Calculated properties

| compound | space group | theory | V/N [Å^3/atom] |
|---|---|---|---|
| C18H17ClN2O2 | P-1, No. 2 | r2SCAN+rVV10 | 9.3 |
| PS4SnTl | Pna21, No. 33 | r2SCAN+rVV10 | 24.6 |
| P2Pt7Sn | I4/mmm, No. 139 | DFT (r2SCAN) | 15.8 |
| C4Cl2Cs2N4Pt | C2/c, No. 15 | DFT (r2SCAN) | 23.3 |
| C11H15NO4 | P21 | r2SCAN+rVV10 | 8.6 |
| LaYNi2 | Pmc21 | DFT (r2SCAN) | 21.2 |
| Dy2K3PrS6 | C2/m, No. 12 | r2SCAN+rVV10 | 26.2 |
| NbPd2V | P4/mmm, No. 123 | DFT (r2SCAN) | 15.2 |
| CoGa3Ni12 | P4/mmm, No. 123 | DFT (r2SCAN) | 11.0 |
| Eu2GeO5 | C2/c, No. 15 | DFT (r2SCAN) | 14.9 |
| Be5PdRh4 | P4/mmm, No. 123 | DFT (r2SCAN) | 10.7 |
| HfP | R3m | DFT (r2SCAN) | 18.0 |
| La2Zn | Cmcm | DFT (r2SCAN) | 30.3 |
| Au2MnPd3 | Cmmm, No. 65 | DFT (r2SCAN) | 15.8 |
| perovskite rubidium copper trifluoride | I4/mcm, No. 140 | r2SCAN+U | 14.2 |
| Cs2SbBr5 | I4mm | r2SCAN+rVV10 | 39.1 |
| CoNb2Rh5 | Amm2, No. 38 | DFT (r2SCAN) | 14.2 |
| Au2BaNi3 | P6/mmm, No. 191 | DFT (r2SCAN) | 18.0 |
| Pd3PtAs8 | R-3 | DFT (r2SCAN) | 18.2 |
| EuAu2 | Imma | DFT (r2SCAN) | 23.6 |
| Cu14IrNi | Amm2, No. 38 | DFT (r2SCAN) | 11.6 |
| OPSbSc3 | P21/m, No. 11 | DFT (r2SCAN) | 20.7 |
| CaY3 | R-3m | DFT (r2SCAN) | 35.8 |
| Bi3Ca3Ga | Pnma, No. 62 | r2SCAN+rVV10 | 30.7 |
| C14H20ClN | P21, No. 4 | r2SCAN+rVV10 | 8.7 |
| Al2Ni4Ti3 | P-3m1, No. 164 | DFT (r2SCAN) | 12.9 |
| Cu3Ga4Y | P4/mmm, No. 123 | DFT (r2SCAN) | 16.4 |
| Ru2SiTa | I4/mmm, No. 139 | DFT (r2SCAN) | 14.2 |
| Ag2CeTe4Tl2 | C2/m, No. 12 | r2SCAN+rVV10 | 30.3 |
| Mn3Al | I4/mmm | DFT (r2SCAN) | 13.4 |
| CoPdZn6 | P4/mmm, No. 123 | DFT (r2SCAN) | 13.3 |
| La3YP4 | Cmmm | r2SCAN+rVV10 | 26.4 |